First-principles data

trigonal Li3Na3Ni2O6Zn (P31m, #157) / LDA / DOS within ~0.4 eV of EF 0.361 states/eV per atom / spin polarisation near the Fermi level -91.23 % / highest spin magnetic moment among all atomic sites 1.448 μB
rhombohedral AuCu5Sn6 intermetallic (R-3, #148) / vdW-DF-cx / DOS within ~0.4 eV of EF 0.341 states/eV per atom
cubic TaRu3 intermetallic (Pm-3m, #221) / PBEsol / DOS within ~0.4 eV of EF 1.099 states/eV per atom
orthorhombic LaPt3Al2 intermetallic (Cmcm, #63), neutral La on the Al site, 24-atom cell / HISS / DOS within ~0.4 eV of EF 0.362 states/eV per atom
Hf3V (Fm-3m) / PBEsol+SOC / DOS within ~0.4 eV of EF 1.577 states/eV per atom / highest spin magnetic moment among all atomic sites 1.607 μB / maximum magnitude of the site-projected orbital moment 0.103 μB
orthorhombic CdSb11Si4Ti8 (Imm2, #44) / HSE03+SOC / DOS within ~0.4 eV of EF 0.369 states/eV per atom
MgMnAu14 (P4/mmm), neutral Au vacancy (site 2 of 5), 32-atom cell / PBEsol / DOS within ~0.4 eV of EF 0.358 states/eV per atom / spin polarisation near the Fermi level -16.04 % / net μ_spin per cell 9.015 μB / highest spin magnetic moment among all atomic sites 4.201 μB
monoclinic CaRuPb2O6 (calcium ruthenium lead oxide) (P21/c, #14) / mBEEF / DOS within ~0.4 eV of EF 0.226 states/eV per atom / spin polarisation near the Fermi level 63.06 % / highest spin magnetic moment among all atomic sites 1.574 μB
hexagonal KNa2 intermetallic (P63/mmc, #194) / SOGGA / DOS within ~0.4 eV of EF 0.580 states/eV per atom
monoclinic NbTi5C6 (niobium titanium carbide) (P2/m, #10) / HSE06 / DOS within ~0.4 eV of EF 0.160 states/eV per atom
α′-Ag3In (Pm-3m, #221), Bi incorporated on the Ag sublattice, 1 in 24 / LDA (remark: doubtful) / DOS within ~0.4 eV of EF 0.308 states/eV per atom
rhombohedral Sr3LaMgIn3 intermetallic (R3m, #160) / r²SCAN+SOC / DOS within ~0.4 eV of EF 0.608 states/eV per atom